DFT results

According to WC, monoclinic CoNiAl2 (P2/m) (under biaxial strain of -0.75% in the (010) plane) has an electronic density of states near the Fermi level (within about 0.2 eV) of 0.714 states/eV per atom, a mean Fermi velocity ⟨vF⟩ of 3.423 10⁵ m/s, a spin polarization P close to the Fermi level of -26.95 % and a max. atomic spin moment ms of 0.531 Bohr magnetons.
At the GFN1-xTB (tight binding) level, simple cubic silicon shows an electronic density of states near the Fermi level (within about 0.2 eV) of 0.630 states/eV per atom and a mean Fermi velocity ⟨vF⟩ of 8.107 10⁵ m/s.
At the DFT (PBE) level, gray tin (tin) (uniaxial [001] strain of -0.8%) shows an electronic density of states near the Fermi level (within about 0.2 eV) of 0.085 states/eV per atom.
At the MS2 level, monoclinic NbW2Ta (P2/m) (under biaxial strain of -0.8% in the (001) plane) shows an electronic density of states near the Fermi level (within about 0.2 eV) of 0.699 states/eV per atom and a mean Fermi velocity ⟨vF⟩ of 5.730 10⁵ m/s.
According to DFT (r2SCAN), hexagonal Ta2Nb3C5 (P-6m2) has an electronic density of states near the Fermi level (within about 0.2 eV) of 0.751 states/eV per atom.
According to DFT (r2SCAN), hcp Sc (P63/mmc) has an electronic density of states near the Fermi level (within about 0.2 eV) of 1.940 states/eV per atom and a mean Fermi velocity ⟨vF⟩ of 2.359 10⁵ m/s.
According to r2SCAN+D3(BJ), AgCuIn4 (I422) (+2% uniaxial strain along [001]) has an electronic density of states near the Fermi level (within about 0.2 eV) of 0.373 states/eV per atom and a tension-positive uniaxial stress of 0.701 GPa.
At the r2SCAN+D4 level, orthorhombic selenium (Se) (Pmma) (under biaxial strain of +3% in the (001) plane) shows an electronic density of states near the Fermi level (within about 0.2 eV) of 0.488 states/eV per atom and a mean Fermi velocity ⟨vF⟩ of 9.792 10⁵ m/s.
According to DFT (LDA), hexagonal CdHgAsF (P-6m2) has an electronic density of states near the Fermi level (within about 0.2 eV) of 0.164 states/eV per atom and a mean Fermi velocity ⟨vF⟩ of 5.993 10⁵ m/s.
According to SCAN, hexagonal NbWS2Te2 (P-6m2) has an electronic density of states near the Fermi level (within about 0.2 eV) of 0.663 states/eV per atom.
According to DFT (r2SCAN), Ba2BiNbO6 (P4/mmm) (at 8 GPa) has an electronic density of states near the Fermi level (within about 0.2 eV) of 0.129 states/eV per atom.
According to DFT (PBEsol), monoclinic Mn3Fe4Co (C2/m) has an electronic density of states near the Fermi level (within about 0.2 eV) of 1.008 states/eV per atom, a spin polarization P close to the Fermi level of 47.17 % and a max. atomic spin moment ms of 2.328 Bohr magnetons.
At the DFT (PBE) level, Ag3Cu3Sn2 (Pm) (-3% biaxial strain in the (001) plane) shows an electronic density of states near the Fermi level (within about 0.2 eV) of 0.255 states/eV per atom.
According to revPBE, CoPt2Si6 (I4/mmm) has an electronic density of states near the Fermi level (within about 0.2 eV) of 0.178 states/eV per atom.
At the AM05 level, FeNi3B2 (Fmm2) (+3% uniaxial strain along [010]) (remark: not the ground state) shows an electronic density of states near the Fermi level (within about 0.2 eV) of 0.807 states/eV per atom, a spin polarization P close to the Fermi level of -29.87 % and a max. atomic spin moment ms of 1.885 Bohr magnetons.
At the DFT (PBE) level, a sheet of TaSe2 (+2.4% biaxial strain in its plane) shows an electronic density of states near the Fermi level (within about 0.2 eV) of 0.841 states/eV per atom, a strain energy Es of 15.53 meV per atom and a mean in-plane stress (σxx + σyy)/2 (negative in compression) of 2.876 N/m.
At the DFT (PBEsol) level, WNbAl6 (P4/mmm) shows an electronic density of states near the Fermi level (within about 0.2 eV) of 0.408 states/eV per atom.
According to DFT (PBE), monoclinic PdPtCo2O4 (C2/m) (ε = +3% along [001], all other strain components zero) has an electronic density of states near the Fermi level (within about 0.2 eV) of 0.226 states/eV per atom and a tension-positive uniaxial stress of 8.757 GPa.
At the DFT (PBEsol) level, Zr2V3W4Mo (Cmm2) (+3% uniaxial strain along [010], other dimensions held) shows an electronic density of states near the Fermi level (within about 0.2 eV) of 0.963 states/eV per atom, a strain energy Es of 12.96 meV per atom and a tension-positive uniaxial stress of 8.826 GPa.
At the LAK level, tetragonal CaFe2PAs (I4mm) shows an electronic density of states near the Fermi level (within about 0.2 eV) of 0.416 states/eV per atom.
At the revTPSS level, monoclinic WMo2GeSi5 (Cm) shows an electronic density of states near the Fermi level (within about 0.2 eV) of 0.089 states/eV per atom.
At the DFT (PBE) level, orthorhombic WCrGe2Si2 (Amm2) (remark: doubtful) shows an electronic density of states near the Fermi level (within about 0.2 eV) of 0.173 states/eV per atom.
According to DFT (PBEsol), orthorhombic FeCoPdCu (Pmmm) (under biaxial strain of -1.5% in the (001) plane) has an electronic density of states near the Fermi level (within about 0.2 eV) of 0.808 states/eV per atom, a mean Fermi velocity ⟨vF⟩ of 2.849 10⁵ m/s, a spin polarization P close to the Fermi level of -60.96 %, a max. atomic spin moment ms of 2.892 Bohr magnetons, a strain energy Es of 5.116 meV per atom and an average of the two in-plane principal stresses (tension taken as positive) of -4.759 GPa.
At the DFT (PBEsol) level, tetragonal Sr2TiBiO6 (P4/mmm) shows an electronic density of states near the Fermi level (within about 0.2 eV) of 0.096 states/eV per atom.